{"formula": "Ba2RhPdGa", "sg": "P4/nmm", "case": "V_Ga^{×} center, relative to the pure elements, supercell of 30 atoms", "xc": "r²SCAN+SOC", "remark": "doubtful: it includes the strain energy of another functional's geometry", "formation energy E_f [eV]": 2.5}
{"formula": "ordered W0.5Mo0.5S2", "case": "V_Mo^{×} center in a sheet, relative to the pure elements, supercell of 24 atoms", "xc": "SCAN+rVV10", "formation energy E_f [eV]": 7.2}
{"formula": "CsNa5Bi2", "sg": "P3m1", "case": "neutral Na vacancy (next to 4 Bi, 1 Cs and 6 Na), 32-atom cell, from the pure elements", "xc": "GGA-PBEsol", "remark": "doubtful", "formation energy E_f [eV]": 1.2}
{"formula": "Zr3TaN4", "sg": "R-3m", "case": "V_Zr^{×} center (site 1 of 2), relative to the pure elements, supercell of 32 atoms", "xc": "HSE", "remark": "doubtful: it includes the strain energy of another functional's geometry", "formation energy E_f [eV]": 2.6}
{"formula": "Sr2Rh4Sn3Bi", "sg": "P-4m2", "case": "neutral Sn vacancy (4-fold site), 30-atom cell, from the pure elements", "xc": "GGA-PBEsol", "formation energy E_f [eV]": 2.0}
{"formula": "NiAgAl3", "sg": "R3m", "case": "V_Ni^{×} center, relative to the pure elements, supercell of 35 atoms", "xc": "r²SCAN+rVV10", "formation energy E_f [eV]": 0.9}
{"formula": "Cs2GeSe4", "sg": "P-1", "case": "Xe_i^{×} center, relative to the pure elements, supercell of 28 atoms", "xc": "r²SCAN", "formation energy E_f [eV]": 1.3}
{"formula": "Zn4SeTe3", "sg": "P-43m", "case": "neutral Zn interstitial, 32-atom cell, from the pure elements", "xc": "r²SCAN", "formation energy E_f [eV]": 2.6}
{"formula": "GdSiO", "sg": "C2/m", "case": "V_Si^{×} center, relative to the pure elements, supercell of 24 atoms", "xc": "SevenNet-0 (machine-learned potential)", "formation energy E_f [eV]": 1.4}
{"formula": "TiMoSiC3", "sg": "P3m1", "case": "V_Ti^{×} center (site 2 of 2), relative to the pure elements, supercell of 48 atoms", "xc": "DFT-LDA", "remark": "doubtful: it includes the strain energy of another functional's geometry", "formation energy E_f [eV]": 5.8}
{"formula": "Mg2Cd3HgTe6", "sg": "P3m1", "case": "V_Cd^{×} center (site 1 of 3), relative to the pure elements, supercell of 36 atoms", "xc": "GGA-PBEsol", "formation energy E_f [eV]": 2.5}
{"formula": "Zr2TiC2", "sg": "C2/m", "case": "V_Ti^{×} center, relative to the pure elements, supercell of 30 atoms", "xc": "r²SCAN", "formation energy E_f [eV]": 4.6}
{"formula": "AgAu3Cu2Sn2", "sg": "Pm", "case": "neutral Au-on-Cu antisite (next to 2 Ag, 3 Au, 2 Cu and 3 Sn), 32-atom cell, from the pure elements", "xc": "HSE", "remark": "doubtful: it includes the strain energy of another functional's geometry", "formation energy E_f [eV]": 0.0}
{"formula": "MgHg2STe2", "sg": "Cm", "case": "Hg_Mg^{×} center, relative to the pure elements, supercell of 36 atoms", "xc": "r²SCAN+D3(BJ)-ATM+SOC", "remark": "doubtful: it includes the strain energy of another functional's geometry", "formation energy E_f [eV]": 1.9}
{"formula": "Zn3GeSb4", "sg": "I-42m", "case": "Ge_Zn^{×} center (site 1 of 2), relative to the pure elements, supercell of 32 atoms", "xc": "SCAN+rVV10", "remark": "doubtful: it includes the strain energy of another functional's geometry", "formation energy E_f [eV]": -0.4}
{"formula": "AgGaGeSe4", "sg": "I-4", "case": "V_Ga^{×} center, relative to the pure elements, supercell of 56 atoms", "xc": "GGA-PBEsol", "formation energy E_f [eV]": 3.2}
{"formula": "Zr2Co2Au", "sg": "P4/mbm", "case": "V_Zr^{×} center, relative to the pure elements, supercell of 30 atoms", "xc": "MACE-MPA-0 (machine-learned potential)", "formation energy E_f [eV]": 3.5}
{"formula": "TiPtS3Se", "sg": "Cm", "case": "Ti_Pt^{×} center, relative to the pure elements, supercell of 36 atoms", "xc": "r²SCAN+rVV10", "formation energy E_f [eV]": -3.1}
{"formula": "CsHgAlF6", "sg": "P312", "case": "H_i^{×} center, relative to the pure elements, supercell of 27 atoms", "xc": "rVV10", "remark": "doubtful: it includes the strain energy of another functional's geometry", "formation energy E_f [eV]": 0.2}
{"formula": "Al6NP4As", "sg": "Pm", "case": "neutral P-on-As antisite, 48-atom cell, from the pure elements", "xc": "revTPSS", "remark": "doubtful: it includes the strain energy of another functional's geometry", "formation energy E_f [eV]": -0.5}
{"formula": "Mn2SnF6", "sg": "P-31m", "case": "V_Mn^{×} center, relative to the pure elements, supercell of 27 atoms", "xc": "r²SCAN+rVV10", "formation energy E_f [eV]": 2.4}
{"formula": "KVCl6", "sg": "F-43m", "case": "Vac_Cl^{×} center, relative to the pure elements, supercell of 32 atoms", "xc": "GGA-PBEsol", "formation energy E_f [eV]": 0.3}
{"formula": "NiCr2Te4", "sg": "I4_1/amd", "case": "Cr_Ni^{×} center, relative to the pure elements, supercell of 28 atoms", "xc": "r²SCAN", "remark": "doubtful", "formation energy E_f [eV]": -0.2}
{"formula": "Y2Ni4AlSi3", "sg": "P-4m2", "case": "Al_Si^{×} center (4-fold site), relative to the pure elements, supercell of 30 atoms", "xc": "MACE-MPA-0 (machine-learned potential)", "formation energy E_f [eV]": 0.5}
{"formula": "In2GaAl2N5", "sg": "I-4m2", "case": "neutral Al vacancy, 50-atom cell, from the pure elements", "xc": "GGA-PBEsol", "formation energy E_f [eV]": 9.1}
{"formula": "PdCuSn4", "sg": "Fmmm", "case": "neutral Sn vacancy, 24-atom cell, from the pure elements", "xc": "PET-MAD-S 1.6 (machine-learned potential)", "formation energy E_f [eV]": 0.2}
{"formula": "W3MoSe3Te5", "sg": "Cm", "case": "V_Se^{×} center (site 2 of 3), relative to the pure elements, supercell of 24 atoms", "xc": "r²SCAN-L", "remark": "doubtful: it includes the strain energy of another functional's geometry", "formation energy E_f [eV]": 3.1}
{"formula": "Zr3AuC", "sg": "Cmcm", "case": "Au_Zr^{×} center (14-fold site), relative to the pure elements, supercell of 30 atoms", "xc": "r²SCAN", "formation energy E_f [eV]": 2.3}
{"formula": "Ca2Ru2O7", "sg": "Imma", "case": "Ca_i^{×} center, relative to the pure elements, supercell of 44 atoms", "xc": "N12", "remark": "doubtful: it includes the strain energy of another functional's geometry", "formation energy E_f [eV]": -3.4}
{"formula": "HfTa3N6", "sg": "P2_1/m", "case": "V_Ta^{×} center (site 3 of 3), relative to the pure elements, supercell of 40 atoms", "xc": "HSE", "remark": "doubtful: it includes the strain energy of another functional's geometry", "formation energy E_f [eV]": 7.1}
{"formula": "WB4", "sg": "P6_3/mmc", "case": "B_i^{×} center, 40-site supercell, μ_W at the W-rich limit", "xc": "BEEF-vdW", "remark": "doubtful: it includes the strain energy of another functional's geometry", "formation energy E_f [eV]": 4.1}
{"formula": "Ta2MoAlN2", "sg": "P4/nmm", "case": "C_i^{×} center, relative to the pure elements, supercell of 48 atoms", "xc": "HSE", "remark": "doubtful: it includes the strain energy of another functional's geometry", "formation energy E_f [eV]": 1.6}